formula & space group & case & theory & remark & result \\
\hline
amorphous TiO2 & - & reaction Ti-O + HF → Ti-F + H-O of one molecule with one Ti-O bond, lowest found in a search over such bonds & PBE0-D3(BJ) on r2SCAN+rVV10 geometries & the same calculation in r2SCAN+rVV10 missed its lab check on reaction energies; a learned potential made the glass; the search is unsure in glasses with a metal; the attacked bond doesn't fully break & reaction energy (from the free gas and the empty glass, negative if favourable) -1.25 eV \\
gaseous IrO(OH)2 & - & name: dihydroxooxoiridium & ωB97M-V//ωB97X-D3(BJ) & not checked against measurements & vertical ionization energy 9.65 eV; adiabatic ionization energy 9.33 eV; vertical electron affinity 1.44 eV \\
an intermediate of the gas-phase ligand exchange MoF5 + AlCl3 → MoClF4 + AlCl2F & - & doublet, with both the old and the new bonds & PW6B95-D3(BJ)//ωB97X-D3(BJ) (ωB97X-V for some structures) & not checked against measurements & enthalpy at 298 K relative to the separated reactants -148.3 kJ/mol \\
a shorted capacitor of wurtzite Al0.67Sc0.33N (0001) between Al(111) electrodes & - & 8 cation planes thick, ordered alloy with zigzag chains of the rarer cation, fcc Al strained to fit the film, abrupt single-domain model, with 1/3 O added for each outermost cation at its top interface, polarized away from the top interface & r2SCAN+rVV10 & not checked against measurements & mean out-of-plane polar cation-anion offset in the bulk 0.50 Å \\
initially bare cubic TaN(100), after replacing 2.6 N per nm² by O & - & reaction N(surface) + 1/2 O2(g) → O(surface) + 1/2 N2(g), 0.77 nm² surface cell & r2SCAN+rVV10 & not checked against measurements; a rebuilt layer, which a real surface needn't reach; r2SCAN+rVV10's magnetism here may be an artefact; the starting surface has a lower form & mean reaction energy (from zero up to this coverage) -2.77 eV \\
O⁺ loss from the rearranged gas-phase CrO$_2$Cl$_2$⁺ ion to give CrOCl$_2$ & - & - & ωB97M-V//ωB97X-D3(BJ) & not checked against measurements; unsure, as CCSD(T) disagrees; the double hybrid and the other functionals disagree & dissociation energy at 0 K 5.95 eV \\
gaseous CFCl3 & - & name: trichlorofluoromethane & ωB97M-V//ωB97X-D3(BJ) & - & Cl 3p share of the extra electron's orbital in the much stretched anion 49 %; C 2p share of the extra electron's orbital in the much stretched anion 25 %; C 2s share of the extra electron's orbital in the much stretched anion 15 %; F 2p share of the extra electron's orbital in the much stretched anion 4 %; share of the extra electron's orbital in the much stretched anion that lies outside the free atoms' occupied shells 5 %; root-mean-square radius of the extra electron's orbital in the much stretched anion 1.9 Å \\
Ru thermal ALD on Ru(10$\bar{1}$5) with Ru(TMM)(CO)$_3$ as the precursor and O$_2$ as the co-reactant & - & doses: 10 Pa for 2 s then 100 Pa for 10 s, with 5 s purges, tmm: trimethylenemethane & a mean-field microkinetic model on rev-vdW-DF2 (worse than guessing on published processes) & this model missed its lab check; every site acts as a step edge in the model; the precursor already loosens a ligand as it lands; the model has no sink for the precursor's carbon, so any that stays limits growth; saturation is unsure, as dense layers rebuild the surface; rests on which adsorbates are assumed to crowd each other; the precursor may go on decomposing, so the real window may end far lower; the film may be impure & lowest temperature of the ALD window (scanned from 50 to 400 °C) 125 °C \\
gaseous tris(dimethylamido)aluminium dimer ([Al(NMe2)3]2) & - & C atom (bonded to 3 H and N; C-N 1.44 Å; one of 8 alike), isolated molecule & r2SCAN on r2SCAN+rVV10 geometries & - & Bader charge of C (ground state) 0.42 e; Bader charge of C (with the core hole, counting its charge) -0.74 e; range of the initial-state C 1s shifts over the like atoms (highest less lowest) 0.29 eV \\
aqueous conversion of [Mg(H3SiO4)(H2O)5]⁺ (octahedral, singlet, ligand bound by 1 O, protonated at O ×3) to [Mg(H3SiO4)(H2O)4]⁺ (trigonal bipyramidal, singlet, ligand bound by 1 O, protonated at O ×3) & - & balanced by liquid water; ligand, in any protonation state: silicate & LC-ωPBE-D3(BJ)/SMD//B3LYP-D4 with no outer waters & not checked against measurements & standard Gibbs energy change at 25 °C 0.2 kJ/mol \\
bare (110) face of tungsten & - & reaction Hf(NO3)4 → HfN4O12* (with its ring open) at a full inhibitor layer of (dimethylamino)trimethylsilane (bound by SiMe3(NMe2) → SiC5H14N* + ½ H2; 2.0 per nm²), less one molecule per cell,, A = 1.48 nm², P = 10 Pa & transition-state theory on rev-vdW-DF2//r2SCAN+rVV10 & not checked against measurements; an upper limit; with estimated vibrations & log10 of the reaction probability per collision (250 °C) 0.0 \\
glassy Zr$_2$Al$_2$O$_7$ & - & reaction Al-O + NH3 → Al-NH2 + H-O of one molecule with one Al-O bond, local environment of one typical 1.85 Å bond: 6 O around the attacked Al, 2 Al and 1 Zr around the leaving O, whose remaining bonds make 111° and 114° with that bond & r2SCAN on r2SCAN+rVV10 geometries & barely checked against measurements; a learned potential made the glass; other bonds change too; probably about 0.2 eV too low, to judge by coupled cluster on molecules; the search is unsure in glasses with a metal; the attacked bond doesn't fully break & transition-state energy (relative to the free gas and the empty glass) 2.87 eV; activation barrier (from the molecule's lowest state beside the bond) 0.27 eV \\
the gas-phase dissociative ionization e⁻ + Mo(NtBu)H2 → MoH2⁺ (rearranged) + NtBu + 2 e⁻ & - & - & r2SCAN-D4//ωB97X-D3(BJ) & not checked against measurements & thermochemical threshold energy at 0 K 11.63 eV \\
amorphous In-Ga-Zn oxide (In:Ga:Zn = 2:1:2) & - & O atom (bonded to 4 In; to 3 In without the defect; 2.78 Å from the defect) at an O vacancy holding one H (charge -1; as H on metal; the missing O was bonded to 3 In and 1 Ga; nearest metals Ga at 1.6 Å, In at 2.2 Å, In at 2.4 Å, In at 2.5 Å and Ga at 3.4 Å) & HSE06 on r2SCAN geometries & such values missed their lab check; a learned potential made the glass; it may ionize in a larger cell; metals trap two of the electrons, and in HSE06 such forms are almost never as stable as charge +1; includes a lasting rearrangement of the glass; the sign means little, as η is near 1 & quadrupole coupling C_Q of ¹⁷O 3.10 MHz \\
Pd$_5$AgP & P4/mmm, No. 123 & - & LAK & not checked against measurements & Fermi surface area summed over both spins 22.5 Å⁻²; mean Fermi velocity 6.80 ×10⁵ m/s; density of states at the Fermi level 0.341 states/(eV atom) \\
free pair of neutral silicon and bismuth atoms & - & lowest potential curve found, separated-atom asymptote set to zero & scalar-relativistic CCSD(T) & not checked against measurements; lacks spin-orbit coupling, which matters here & interaction energy (1.6 Å apart) 11.06 eV; interaction energy (1.8 Å apart) 2.935 eV; interaction energy (2 Å apart) -0.726 eV; interaction energy (2.2 Å apart) -2.083 eV \\